{"compound": "Rh-Cu-Au compound RhCu₅Au₂", "space_group": "I4/mmm", "system": "197Au Mössbauer effect", "method": "r2SCAN meta-GGA", "Mössbauer quadrupole splitting of gold [mm/s]": 0.82, "EFG Vzz (Au) [×10²¹ V/m²]": 7.73, "electric field gradient asymmetry η at the gold nucleus": 0.00}
{"compound": "Ba-Au-Al compound BaAuAl₂", "space_group": "Cmcm", "system": "197Au Mössbauer effect", "method": "r2SCAN meta-GGA", "Mössbauer quadrupole splitting of gold [mm/s]": 1.80, "EFG Vzz (Au) [×10²¹ V/m²]": 15.6, "electric field gradient asymmetry η at the gold nucleus": 0.74}
{"compound": "AuVO4", "space_group": "Cc", "system": "197Au Mössbauer spectrum", "method": "r2SCAN+rVV10", "Mössbauer quadrupole splitting of gold [mm/s]": -1.15, "EFG Vzz (Au) [×10²¹ V/m²]": -9.87, "electric field gradient asymmetry η at the gold nucleus": 0.77}
{"compound": "Rh-Ir-Pt compound Rh₅Ir₂Pt₅", "space_group": "C2/m", "system": "193Ir Mössbauer effect", "method": "r2SCAN meta-GGA", "Mössbauer quadrupole splitting of iridium [mm/s]": -0.15, "EFG Vzz (Ir) [×10²¹ V/m²]": -0.90, "electric field gradient asymmetry η at the iridium nucleus": 0.59}
{"compound": "BaIr2GaB", "space_group": "I4mm", "system": "193Ir Mössbauer spectrum", "method": "r2SCAN meta-GGA", "Mössbauer quadrupole splitting of iridium [mm/s]": 6.33, "EFG Vzz (Ir) [×10²¹ V/m²]": 40.4, "electric field gradient asymmetry η at the iridium nucleus": 0.31}
{"compound": "Sr-Au-Al compound SrAuAl₄", "space_group": "Cmcm", "system": "197Au Mössbauer effect", "method": "r2SCAN meta-GGA", "Mössbauer quadrupole splitting of gold [mm/s]": -0.42, "EFG Vzz (Au) [×10²¹ V/m²]": -3.74, "electric field gradient asymmetry η at the gold nucleus": 0.63}
{"compound": "barium gold plutonium telluride (BaAuPuTe₃)", "space_group": "Cmcm", "system": "197Au Mössbauer effect", "method": "r2SCAN+rVV10", "Mössbauer quadrupole splitting of gold [mm/s]": -0.72, "EFG Vzz (Au) [×10²¹ V/m²]": -6.20, "electric field gradient asymmetry η at the gold nucleus": 0.78}
{"compound": "lanthanum iridium aluminum boride (LaIr₂AlB)", "space_group": "Cmcm", "system": "193Ir Mössbauer effect", "method": "r2SCAN meta-GGA", "Mössbauer quadrupole splitting of iridium [mm/s]": -2.29, "EFG Vzz (Ir) [×10²¹ V/m²]": -14.9, "electric field gradient asymmetry η at the iridium nucleus": 0.08}
{"compound": "Sr2Pd3AuSi4", "space_group": "P-4m2", "system": "197Au Mössbauer spectrum", "method": "r2SCAN meta-GGA", "Mössbauer quadrupole splitting of gold [mm/s]": 0.15}
{"compound": "Ir-Sn compound IrSn₂", "space_group": "Cmce", "system": "193Ir Mössbauer effect", "method": "r2SCAN meta-GGA", "Mössbauer quadrupole splitting of iridium [mm/s]": -0.38, "EFG Vzz (Ir) [×10²¹ V/m²]": -2.43, "electric field gradient asymmetry η at the iridium nucleus": 0.27}
{"compound": "Y3AuSe2", "space_group": "Immm", "system": "197Au Mössbauer spectrum", "method": "r2SCAN+rVV10", "Mössbauer quadrupole splitting of gold [mm/s]": 2.89, "EFG Vzz (Au) [×10²¹ V/m²]": 25.8, "electric field gradient asymmetry η at the gold nucleus": 0.58}
{"compound": "potassium sodium gold sulfide (KNa₂AuS₂)", "space_group": "Pnnm", "system": "197Au Mössbauer effect", "method": "r2SCAN+rVV10", "Mössbauer quadrupole splitting of gold [mm/s]": -5.94, "EFG Vzz (Au) [×10²¹ V/m²]": -56.0, "electric field gradient asymmetry η at the gold nucleus": 0.01}
{"compound": "Gd-Mg-Au-Tl compound Gd₃Mg₃AuTl₂", "space_group": "P6̄2m", "system": "197Au Mössbauer effect", "method": "r2SCAN meta-GGA", "Mössbauer quadrupole splitting of gold [mm/s]": 0.12}
{"compound": "Zr₄AuC₂As", "space_group": "P6̄m2", "system": "197Au Mössbauer effect", "method": "r2SCAN meta-GGA", "Mössbauer quadrupole splitting of gold [mm/s]": -2.44, "EFG Vzz (Au) [×10²¹ V/m²]": -23.0, "electric field gradient asymmetry η at the gold nucleus": 0.00}
{"compound": "Hf-Ag-Au compound Hf₄Ag₃Au", "space_group": "P4mm", "system": "197Au Mössbauer effect", "method": "r2SCAN meta-GGA", "Mössbauer quadrupole splitting of gold [mm/s]": -1.67, "EFG Vzz (Au) [×10²¹ V/m²]": -15.8, "electric field gradient asymmetry η at the gold nucleus": 0.00}
{"compound": "Y-Ag-Au compound Y₅AgAu₂", "space_group": "I4/mcm", "system": "197Au Mössbauer effect", "method": "r2SCAN meta-GGA", "Mössbauer quadrupole splitting of gold [mm/s]": 2.34, "EFG Vzz (Au) [×10²¹ V/m²]": 21.4, "electric field gradient asymmetry η at the gold nucleus": 0.41}